Simulation summary

At the MACE-MPA-0 (machine-learned potential) level, orthorhombic Mo₂PtNi (Cmmm, No. 65) shows a modulus of rigidity (Hill average) of 112.5 GPa, an E_Hill of 295.9 GPa, a Poisson's ratio from the Hill-averaged bulk and shear moduli of 0.315, a polycrystalline longitudinal sound velocity of 5.705 km s⁻¹, a S-wave velocity of the polycrystalline material of 2.963 km s⁻¹ and an elastic Debye temperature θD of 405.4 K. According to PET-OMAD-S (machine-learned potential), orthorhombic ScPO₄ (Cmmm, No. 65) has a modulus of rigidity (Hill average) of 130.1 GPa, an E_Hill of 326.0 GPa, a Poisson's ratio from the Hill-averaged bulk and shear moduli of 0.253, a polycrystalline longitudinal sound velocity of 9.847 km s⁻¹, a S-wave velocity of the polycrystalline material of 5.662 km s⁻¹ and an elastic Debye temperature θD of 882.6 K. According to PET-OMAD-S (machine-learned potential), tetragonal Mg₂SnSiN₄ (I4̄2m, No. 121) has a modulus of rigidity (Hill average) of 79.66 GPa, an E_Hill of 203.3 GPa, a stiffness matrix element C11 of 208.9 GPa, a stiffness matrix element C12 of 139.0 GPa, a stiffness matrix element C13 of 109.1 GPa and a stiffness matrix element C33 of 227.8 GPa. According to r2SCAN meta-GGA, chalcopyrite CuAlSe₂ has a modulus of rigidity (Hill average) of 31.48 GPa, an E_Hill of 82.39 GPa, a stiffness matrix element C11 of 97.24 GPa, a stiffness matrix element C12 of 56.82 GPa, a stiffness matrix element C13 of 59.50 GPa and a stiffness matrix element C33 of 100.3 GPa. According to MACE-MPA-0 (machine-learned potential), monoclinic Ag₂CdSiS₃Se (Cm, No. 8) has a modulus of rigidity (Hill average) of 14.96 GPa, an E_Hill of 40.83 GPa, a Poisson's ratio from the Hill-averaged bulk and shear moduli of 0.364, a polycrystalline longitudinal sound velocity of 3.898 km s⁻¹, a S-wave velocity of the polycrystalline material of 1.800 km s⁻¹ and an elastic Debye temperature θD of 209.6 K. According to PET-OMat-S (machine-learned potential), trigonal Cu₂AuSn₂ (P3m1, No. 156) has a modulus of rigidity (Hill average) of 7.77 GPa, an E_Hill of 22.61 GPa, a stiffness matrix element C11 of 92.49 GPa, a stiffness matrix element C12 of 88.74 GPa, a stiffness matrix element C13 of 58.50 GPa and a stiffness matrix element C33 of 144.9 GPa. According to DFT (PBEsol), rocksalt BaSe has a modulus of rigidity (Hill average) of 22.78 GPa, an E_Hill of 57.51 GPa, a stiffness matrix element C11 of 93.66 GPa, a stiffness matrix element C12 of 13.70 GPa, a stiffness matrix element C44 of 15.34 GPa and a Poisson's ratio from the Hill-averaged bulk and shear moduli of 0.262. At the PET-MAD-S 1.6 (machine-learned potential) level, Mg2PbHg3Se3Te3 (Cm) shows a modulus of rigidity (Hill average) of 10.31 GPa, an E_Hill of 28.14 GPa, a Poisson's ratio from the Hill-averaged bulk and shear moduli of 0.364, a polycrystalline longitudinal sound velocity of 2.775 km s⁻¹, a S-wave velocity of the polycrystalline material of 1.283 km s⁻¹ and an elastic Debye temperature θD of 134.7 K. According to PET-OMAD-S (machine-learned potential), monoclinic La₄Al₃PtGe₄ (C2, No. 5) has a modulus of rigidity (Hill average) of 34.42 GPa, an E_Hill of 90.05 GPa, a frequency of the highest optical mode at Γ in the computed cell of 343.1 cm-1, a formation energy referenced to the I41md phases of LaAlGe and LaPtGe of -26.22 meV atom⁻¹, a Poisson's ratio from the Hill-averaged bulk and shear moduli of 0.308 and a polycrystalline longitudinal sound velocity of 4.274 km s⁻¹. At the PET-OMAD-S (machine-learned potential) level, In4AlPAs4 (I-4m2) shows a modulus of rigidity (Hill average) of 27.70 GPa, an E_Hill of 71.69 GPa, a stiffness matrix element C11 of 101.3 GPa, a stiffness matrix element C12 of 27.14 GPa, a stiffness matrix element C13 of 46.16 GPa and a stiffness matrix element C33 of 81.16 GPa. At the DFT (PBEsol) level, GaAl2PSb2 (P3m1) shows a modulus of rigidity (Hill average) of 29.97 GPa, an E_Hill of 76.79 GPa, a stiffness matrix element C11 of 98.49 GPa, a stiffness matrix element C12 of 39.32 GPa, a stiffness matrix element C13 of 32.66 GPa and a stiffness matrix element C33 of 120.5 GPa. At the PET-MAD-S 1.6 (machine-learned potential) level, YAlN2 (P2/m) shows a modulus of rigidity (Hill average) of 115.8 GPa, an E_Hill of 284.2 GPa, a Poisson's ratio from the Hill-averaged bulk and shear moduli of 0.227, a polycrystalline longitudinal sound velocity of 7.996 km s⁻¹, a S-wave velocity of the polycrystalline material of 4.750 km s⁻¹ and an elastic Debye temperature θD of 691.0 K.